With r²SCAN, we obtain for Ni3In2Ge (P6/mmm) a density of electronic states g(E) within roughly 0.2 eV on either side of the Fermi level of 0.538 states/eV per atom. Calculations on face-centered tetragonal In (-2% uniaxial strain parallel to [001]) with HSE06 yield a density of electronic states g(E) within roughly 0.2 eV on either side of the Fermi level of 0.388 states/eV per atom and a ⟨v_F⟩ of 17.04 10⁵ m/s. With LAK, we obtain for TaWNb2C4 (Pmm2) (in the unit cell of TaWMo2C4) a density of electronic states g(E) within roughly 0.2 eV on either side of the Fermi level of 0.572 states/eV per atom. Calculations on ScZrV2P2 (I4mm) with r²SCAN yield a density of electronic states g(E) within roughly 0.2 eV on either side of the Fermi level of 0.391 states/eV per atom. With GGA-PBEsol, we obtain for NbMo7 (Im-3m) a density of electronic states g(E) within roughly 0.2 eV on either side of the Fermi level of 0.611 states/eV per atom, a polycrystalline shear modulus in the Voigt-Reuss-Hill approximation of 126.7 GPa, an E_VRH of 328.3 GPa, a stiffness matrix element C11 of 489.5 GPa, a stiffness matrix element C12 of 157.5 GPa and a stiffness matrix element C44 of 105.6 GPa. Calculations on Mg3Ti3In2 (Amm2) with HSE06 yield a density of electronic states g(E) within roughly 0.2 eV on either side of the Fermi level of 0.475 states/eV per atom. Calculations on ZnGePAs (R3m) with HSE06 yield a density of electronic states g(E) within roughly 0.2 eV on either side of the Fermi level of 0.014 states/eV per atom. With r2SCAN+SOC, we obtain for CdZnSn2Bi4 (I-4) (under an applied pressure of 4.5 GPa) a density of electronic states g(E) within roughly 0.2 eV on either side of the Fermi level of 0.095 states/eV per atom. Calculations on Au2AgZn (P4/mmm) with MS-B86bl yield a density of electronic states g(E) within roughly 0.2 eV on either side of the Fermi level of 0.282 states/eV per atom and a ⟨v_F⟩ of 9.907 10⁵ m/s. Calculations on SrCu2P4 (I4/mmm) with LDA yield a density of electronic states g(E) within roughly 0.2 eV on either side of the Fermi level of 0.313 states/eV per atom. Calculations on ScRuCoP2 (I-4m2) with HSE06 yield a density of electronic states g(E) within roughly 0.2 eV on either side of the Fermi level of 0.279 states/eV per atom. With WC, we obtain for ZrCu5P (P4/mmm) a density of electronic states g(E) within roughly 0.2 eV on either side of the Fermi level of 0.680 states/eV per atom.